crystal	theory	remark	ΔE_ads from the free atom (negative = exothermic) [eV]
isolated Re atom adsorbed on the clean α-Al2O3(0001) surface	rev-vdW-DF2	the same calculation in r2SCAN+rVV10 missed its lab check on metal adatoms	-1.310
isolated Bi adatom on Nb(110)	r2SCAN+rVV10	this method missed its lab check on metal adatoms	-4.092
isolated B adatom on the clean (001) surface of tetragonal β-Mo2N-type W2N	r2SCAN+rVV10	not checked against measurements; the adatom is metastable, as it's lower once it enters or rearranges the surface; the slab's magnetism may be an artefact; the surface is metastable, as it has a lower form	-7.270
a single Pb adatom on Cu(111)	RPBE	the same calculation in r2SCAN+rVV10 missed its lab check on metal adatoms	-2.669
isolated Pd adatom on Rh(110)	DFT-PBEsol	the same calculation in r2SCAN+rVV10 missed its lab check on metal adatoms	-4.506
isolated Sn adatom on Mo(100)	r2SCAN+rVV10	this method missed its lab check on metal adatoms; the slab's magnetism may be an artefact	-5.398
isolated Ge adatom on Ir(100)	RPBE	not checked against measurements	-5.426
single Ti adatom on monolayer h-BN under 1.5% of biaxial tension	DFT-PBEsol	the same calculation in r2SCAN+rVV10 missed its lab check on metal adatoms; a closer site of lower spin may have been missed	-1.213
single aluminum atom supported on bare m-HfO2(-111)	DFT-PBEsol	the same calculation in r2SCAN+rVV10 missed its lab check on metal adatoms	-2.489
single Co adatom on a coherently strained W bilayer on a substrate of Ta(110)	r2SCAN+rVV10	this method missed its lab check on metal adatoms; the added element's arrangement is assumed	-4.467
single Ga adatom on fully H-passivated 4H-SiC(0001), one H on every outermost Si atom	DFT-PBEsol	the same calculation in r2SCAN+rVV10 missed its lab check on metal adatoms	-0.564
a single Co adatom on two layers of pseudomorphic Pt on Ru(0001)	DFT-PBEsol	the same calculation in r2SCAN+rVV10 missed its lab check on metal adatoms; the adatom is metastable, as it's lower once it enters or rearranges the surface; the added element's arrangement is assumed	-4.365
a single Au adatom on Ag(111) under 1.5% of biaxial tension	DFT-PBEsol	the same calculation in r2SCAN+rVV10 missed its lab check on metal adatoms	-3.008
single C adatom on 1L-MoTe2	r2SCAN+rVV10	not checked against measurements; the adatom is metastable, as it's lower once it enters or rearranges the surface	-3.105
isolated Ni adatom on Fe(100)	RPBE	the same calculation in r2SCAN+rVV10 missed its lab check on metal adatoms	-4.024
single Cu adatom on the Al(111) surface whose outermost layer is one-quarter Ag	r2SCAN+rVV10	this method missed its lab check on metal adatoms; the added element's arrangement is assumed	-3.008